Computed values

Cs3Ca2PaO6 [C2/m]
functional: DFT-r2SCAN
hole mass along the b-axis: 2.7 m₀
hole effective mass at 8° from the c* axis: 3.1 m₀
hole eff. mass (8° from a): 8.0 m₀

SrCa2TeO6 [R-3]
functional: DFT-r2SCAN
in-plane (ab) hole effective mass: 3.2 m₀
m*_h,∥c: 4.1 m₀